First-principles data

## Cr1 O2 Rb1 in No. 166, start: HSE06
spin-polarised G0W0@HSE06 (with PBE+U's spin-orbit coupling added) results
SOC-corrected G₀W₀ bandgap (HSE06 starting point): 4.36 eV
exchange splitting of the conduction band minimum from G0W0 on top of HSE06 including spin-orbit coupling: 0.69 eV
energy of the lowest unoccupied d state above the CBM (G0W0 on HSE06, with SOC): 0.00 eV

## ilmenite-type manganese metagermanate, start: HSE06
spin-polarised G0W0@HSE06 (with PBE+U's spin-orbit coupling added) results
SOC-corrected G₀W₀ bandgap (HSE06 starting point): 4.70 eV
exchange splitting of the conduction band minimum from G0W0 on top of HSE06 including spin-orbit coupling: 0.00 eV
energy of the lowest unoccupied d state above the CBM (G0W0 on HSE06, with SOC): 2.50 eV